* WIrO6 (#123), +2.4% uniaxial strain along [001], other dimensions held: PET-OMat-S (machine-learned potential) total energy per atom referenced to zero strain 12.52 meV atom⁻¹, uniaxial stress σ (positive in tension) 11.88 GPa
* Li2TaSbO6 (R3), +2.4% biaxial strain in the (11-20) plane, other dimensions held: SevenNet-0 (machine-learned potential) total energy per atom referenced to zero strain 12.13 meV atom⁻¹, average in-plane normal stress (+ tensile, − compressive) 7.108 GPa